Calculated properties

LC-ωPBE-D3(BJ)/SMD//B3LYP-D4 run on wet chemical oxidation of the Al-N bond in AlN (cluster model Al(OH)₂(H₂O)-NH₂) by aqueous Br₂, 3 further explicit waters, etchant at 1 mol/L, multistep oxidation (remark: this method missed its lab check; a structure keeps a stray imaginary mode; includes the metal's uptake of water; the metal may hold too few waters) finished: Gibbs free energy of TS3 (Al-N bond cleavage) relative to the separated reactants at 25 °C = 31.6 kJ mol⁻¹
LC-ωPBE-D3(BJ)/SMD//B3LYP-D4 run on the aqueous cleavage of the Si-O bond of Si(OH)3-OH by H2PO4⁻, 3 further explicit waters, etchant at 1 mol/L, associative path (remark: this method missed its lab check) finished: Gibbs free energy of TS3 (Si-O bond cleavage) relative to the separated reactants at 25 °C = 54.0 kJ mol⁻¹
r2SCAN-D4/SMD//B3LYP-D4 run on Ti–O bond cleavage by H₃PO₄ in the titanium silicate cluster model Ti(OSiH₃)₂(OH)-OSiH₃ in aqueous solution, 3 further explicit waters, etchant at 1 mol/L, a path on which the metal first binds the new group (remark: this method missed its lab check; no saddle was found, so a constrained structure stands in for it; includes the metal's uptake of water; the metal may hold too few waters; forms with a further bridge, which can be much lower, were left out) finished: Gibbs free energy of TS3 (Ti-O bond cleavage) relative to the separated reactants at 25 °C = 18.7 kJ mol⁻¹
LC-ωPBE-D3(BJ)/SMD//B3LYP-D4 run on HF/H₃O⁺ cleavage of the Si-O bond in Si(CH₂CH₂CF₃)(OH)₂-OSiH₃, a cluster model of a low-k film or silane monolayer, in aqueous solution, 3 further explicit waters, etchant at 1 mol/L, its parts already together, associative path (remark: this method missed its lab check; in ωB97M-V/SMD it lies below a neighboring minimum, so is no barrier from that side) finished: ΔG(separated reactants → H-transfer TS3) at 25 °C = 49.3 kJ mol⁻¹
ωB97M-V/SMD//B3LYP-D4 run on W–O bond cleavage in WO₂(OH)-OWO₂OH (a cluster model of WO₃) by HF₂⁻ in aqueous solution, 2 further explicit waters, etchant at 1 mol/L, a path on which the metal first binds the new group (remark: this method missed its lab check; no saddle was found, so a constrained structure stands in for it; includes the metal's uptake of water; the metal may hold too few waters; forms with a further bridge, which can be much lower, were left out) finished: Gibbs free energy of TS3 (W-O bond cleavage) relative to the separated reactants at 25 °C = -59.5 kJ mol⁻¹
ωB97M-V/SMD//B3LYP-D4 run on Si-C oxidation in SiF₃-CH₂SiH₃ (SiC or SiCO cluster model) by H₂O₂ with F⁻, aqueous, 3 further explicit waters, etchant at 1 mol/L, its parts already together, multistep oxidation (remark: this method missed its lab check; probably too high, as this functional overestimates saddles with a long O-O bond) finished: Gibbs energy of the third transition state relative to the separated reactants (C-O forms, Si-C breaks and O-O breaks, 25 °C) = 93.8 kJ/mol
ωB97M-V/SMD//B3LYP-D4 run on wet-etch step in which HF in water breaks the Si-Ge bond of the SiGe cluster model Si(GeH₃)(OH)F-GeH₃, 3 further explicit waters, etchant at 1 mol/L, associative path (remark: this method missed its lab check; in ωB97M-V/SMD it lies below a neighboring minimum, so is no barrier from that side) finished: free energy of the third transition state (2 hydrogen transfers) relative to the isolated reactants at 25 °C = 38.7 kJ mol⁻¹
DLPNO-CCSD(T)/CBS//B3LYP-D4 plus ωB97M-V/SMD solvation run on silicon–hydrogen bond cleavage by the OH⁻ ion in water for silicon modeled as a SiH(SiH₃)F-H cluster, 3 further explicit waters, etchant at 1 mol/L, associative path (remark: this method missed its lab check; in ωB97M-V/SMD it lies below a neighboring minimum, so is no barrier from that side) finished: ΔG(separated reactants → H-transfer TS3) at 25 °C = 21.1 kJ mol⁻¹